Simulation summary

r²SCAN+D3(BJ)-ATM predicts that TiAgNaRb2Se4 [No. 21] (under 8 GPa) has a lowest zone-centre optic mode frequency (negative when imaginary) of 15.52 cm-1.

RPA@r²SCAN predicts that NiAlP (nickel aluminum phosphide) [No. 216] has a ΔE_f of -0.50 eV per atom.

SCAN predicts that RhCu2Ga intermetallic [No. 123] (remark: doubtful: it includes the strain energy of another functional's geometry) has a ΔE_f of -0.34 eV per atom.

DFT-r2SCAN predicts that Ba2LaNbO6 (barium lanthanum niobium oxide) [No. 12] ([100] axis strained uniaxially by +1%) has a total energy per atom referenced to zero strain of 0.795 meV atom⁻¹ and a uniaxial stress (tension positive) of 1.543 GPa.

r²SCAN+rVV10 gives SnGeTe3 [No. 148] a ΔE_f of -0.04 eV per atom.

DFT-PBEsol predicts that CuInSn intermetallic [No. 129] has a ΔE_f of -0.03 eV per atom.

DD-RSH-CAM+SOC predicts that Bi2SO6 [No. 68] has a calculated minimum vertical band gap of 3.928 eV.

DFT-r2SCAN gives MgBaNF [No. 129] a ΔE_f of -2.00 eV per atom.

DFT (LDA) gives MoTi5N6 (molybdenum titanium nitride) [No. 123] an average DOS within approximately ±0.4 eV of the Fermi level of 0.483 states/eV per atom.

revM11 gives SiGe [No. 51] ((010) plane strained biaxially by +1.5%) a calculated bandgap energy of 4.41 eV. In experiments on Si0.5Ge0.5 (alloy, amorphous), the optical gap is 1.45 eV (film, hydrogenated a-Si,Ge:H, about 50 at.% Ge, glow discharge, Tauc plot).

PET-MAD-S 1.6+D3(BJ) (machine-learned potential) predicts that MoLi3O3F3 [No. 146] ((0001) plane strained biaxially by +2%) has a total energy per atom referenced to zero strain of 3.667 meV atom⁻¹ and an average in-plane normal stress (+ tensile, − compressive) of 2.799 GPa.

LDA (VWN) gives SrPdAs (strontium palladium arsenide) [No. 194] an average DOS within approximately ±0.2 eV of the Fermi level of 0.731 states/eV per atom.

PET-OMat-S (machine-learned potential) gives CaCdSi [P63/mmc] (remark: without LO-TO splitting) a highest optical phonon frequency at Γ of 293 cm-1.

optB88-vdW gives ScNbMoGa intermetallic [No. 99] ((110) biaxial strain, ε_∥ = +1%, ε_⊥ = 0) an average DOS within approximately ±0.2 eV of the Fermi level of 0.718 states/eV per atom, a mean Fermi speed of 3.035 10⁵ m/s, a total energy per atom referenced to zero strain of 2.870 meV atom⁻¹ and an average in-plane normal stress (+ tensile, − compressive) of 2.582 GPa.

DFT-PBEsol gives In5PAs3Sb [No. 160] a lowest zone-centre optic mode frequency (negative when imaginary) of 27.02 cm-1, an average lattice thermal conductivity at 300 K of 9.785 W/(m·K), a basal-plane (⊥ c) lattice thermal conductivity at T = 300 K of 10.84 W/(m·K), a c-axis phonon thermal conductivity κ_ph at T = 300 K of 7.678 W/(m·K) and an average κ_L at 300 K (isotopically pure) of 9.806 W/(m·K).

MACE-MPA-0+D3(BJ) (machine-learned potential) gives La3SrBa2N3O3 [No. 8] a volume of 19.0 Å3/atom.

vdW-DF-cx gives BaCaS2 (barium calcium sulfide) [No. 166] a volume of 27.3 Å3/atom.

DFT-PBEsol gives Ag3IrAu2 intermetallic [No. 123] an elastic stiffness c33 of 194.5 GPa, an elastic stiffness c44 of 51.09 GPa, a direction-averaged Drude plasma frequency of 5.913 eV, an unscreened plasma energy in the basal plane of 6.768 eV, a bare c-axis plasma frequency ω_p,c of 3.643 eV and a product of resistivity and electron mean free path, averaged over directions of 9.870 10⁻¹⁶ Ω m².

DFT-r2SCAN predicts that GaKSiS4 [No. 82] has a ΔE_f of -1.03 eV per atom.

SG4 gives C15 Cr2Hf an average DOS within approximately ±0.2 eV of the Fermi level of 0.575 states/eV per atom.

DFT-r2SCAN predicts that Mg4Na2Cs2Sb3As [No. 107] has a D_calc of 3.527 g/cc, an average nearest-neighbor distance of 3.065 Å, a lattice parameter a of 6.629 Å, a cell length c of 18.20 Å, an average distance d_avg from Sb to the 4 nearest atoms of 2.896 Å and an average distance d_avg from As to the 4 nearest atoms of 2.754 Å.

DFT-PBEsol gives Fe2Mn5CoAl4 intermetallic [No. 107] (remark: doubtful) an average DOS within approximately ±0.4 eV of the Fermi level of 0.869 states/eV per atom, a degree of spin polarisation around E_F of -14.46 %, a VRH shear modulus G of 94.66 GPa, a VRH Young's modulus of 237.3 GPa, an ω_max(Γ) of the simulation cell of 374.8 cm-1 and a highest spin moment of any atom of 2.126 μ_B.

PBEsol+D3 predicts that In2PAs [No. 160] has a volume of 26.8 Å3/atom.

PET-MAD-S 1.6 (machine-learned potential) predicts that LaKGeF6 [No. 143] (remark: without LO-TO splitting) has a highest optical phonon frequency at Γ of 450 cm-1.

MS1 predicts that TaV2MoO6 (tantalum vanadium molybdenum oxide) [No. 146] (under 7.5 GPa) (remark: doubtful) has a volume of 10.7 Å3/atom.

DFT-r2SCAN predicts that YMoN3 (yttrium molybdenum nitride) [No. 11] has a hole effective mass m_h* harmonically averaged over directions of 0.751 m_e.

PBEsol+D3(BJ) predicts that Al4PAs3 [No. 115] ((001) plane strained biaxially by +1%) has a calculated bandgap energy of 1.19 eV.

DFT-r2SCAN predicts that In2WSbO8 [No. 65] (remark: without LO-TO splitting) has a highest optical phonon frequency at Γ of 809 cm-1.

DFT-HSE06 gives Ti3VCr2N6 [C2/m] a volume of 9.2 Å3/atom.

DFT-r2SCAN gives Hf2NbC3 (hafnium niobium carbide) [No. 164] ([0001] axis strained uniaxially by +1.6%) a lowest zone-centre optic mode frequency (negative when imaginary) of 112.2 cm-1.

DFT-r2SCAN predicts that Sn3PtO8 (tin platinum oxide) [No. 71] has a longitudinal acoustic velocity (polycrystalline average) of 6.630 km s⁻¹, a v_t (polycrystal) of 3.493 km s⁻¹ and a Θ_D (elastic) of 509.9 K.

DFT-r2SCAN gives RbLi2ScP2 (rubidium lithium scandium phosphide) [No. 164] a ΔE_f of -0.96 eV per atom.